{"formula": "bilayer of WSiGeN4 (N-Si-N-W-N-Ge-N from the bottom) on WSi2N4 sliding from AbBcBbA BcCaCcB to AbBcBbA CaAbAaC stacking", "case": "site order bottom to top, uppercase = anion, coherently strained layers", "xc": "rev-vdW-DF2", "remark": "not checked against measurements; this method probably binds layers somewhat too strongly", "interlayer binding energy (in AbBcBbA BcCaCcB stacking) [meV/Å²]": 23.46, "sliding barrier (out of AbBcBbA BcCaCcB stacking) [meV per unit cell]": 12.42, "sliding barrier per area (out of AbBcBbA BcCaCcB stacking) [meV/Å²]": 1.668, "sliding barrier (out of AbBcBbA CaAbAaC stacking) [meV per unit cell]": 12.39}
{"formula": "periclase (MgO)", "case": "H(i)–Ti(Mg) complex, net charge +1 e", "xc": "DFT (r2SCAN)", "remark": "such values missed their lab check, which had only other elements; the frozen core may make Mg's shifts 10 to 20% too large", "Mg 2p binding-energy shift from the defect-free crystal in the initial-state approximation (average of 3 atoms 2.3 Å from the defect center) [eV]": 0.76, "Mg 2p binding-energy shift from the defect-free crystal in the initial-state approximation (average of 4 atoms 3.2 Å from the defect center) [eV]": 0.30}
{"formula": "bare Cu2O (111) substrate", "case": "Al atom (in C4H10Al; bonded to 2 C, and to 2 O of the surface) of reacted AlEt3 (split into C4H10Al (on Cu and O) and C2H5O (with O from the slab, with no bond to the surface)), adsorbed at an areal density of 0.81/nm²", "xc": "r2SCAN ΔSCF on r2SCAN+rVV10 geometries", "remark": "not checked against measurements; another termination may be more stable; the surface is metastable, as it has a lower form; other products may be lower", "Al 2p3/2 BE shift vs. Al bonded to 3 C in AlEt3(g) [eV]": -0.53, "initial-state part of the Al 2p3/2 shift (relative to Al bonded to 3 C in gaseous AlEt3) [eV]": 1.02, "final-state (screening) part of the Al 2p3/2 shift (relative to Al bonded to 3 C in gaseous AlEt3) [eV]": -1.55}
{"formula": "gas-phase dissociation Mo(NtBu)F → Mo(NtBu) + F", "xc": "CCSD(T)//ωB97X-D3(BJ)", "remark": "not checked against measurements; some of this molecule's thresholds have a large triples correction; a ground state's spin is unsure; spin-contaminated", "energy required to break the bond at T = 0 K [eV]": 6.16}